Simulation summary

Compound & Space group & Case & Theory & Remark & Result \\
\hline
Ni1 O2 Sb1 & C2221, #20 & spin-unpolarized & PBEsol & - & electronic DOS in a window of about ±0.4 eV centered on the Fermi energy 0.681 states/eV per atom; total energy relative to the FM-initialised calculation 183.6 meV per Ni atom \\
Au4 In4 Se7 Te1 & Pm, #6 & - & PBEsol & - & electron effective mass m* 0.33 m₀ \\
I1 Na1 O6 Pt1 & P312, #149 & - & PBEsol & - & Debye temperature (elastic) 323.9 K \\
C1 Ge3 Si2 & P3m1, #156 & (10-10) in-plane biaxial strain of -2% & PBEsol & - & mean atomic volume 17.6 Å³/atom \\
Mg2 Pb2 S3 Se1 & Cmm2, #35 & - & PBEsol & - & calculated minimum direct band gap 1.160 eV \\
Bi1 Ga1 O8 Ta2 & Cm, #8 & - & HSE06 & - & average Bi-site bond length (6 nearest neighbors) 2.394 angstrom \\
Al1 Fe1 La2 O6 & P4/mmm, #123 & - & MACE-MPA-0 (machine-learned potential) & - & G_H 101.2 GPa; Hill-averaged Young's modulus 254.8 GPa; elastic constant C11 318.7 GPa; elastic constant C12 100.6 GPa; elastic constant C13 113.2 GPa; elastic constant C33 293.7 GPa \\
kesterite Cu2HgSnSe4 & - & - & r2SCAN+rVV10 & doubtful: it includes the strain energy of another functional's geometry & E_f -0.32 eV/atom \\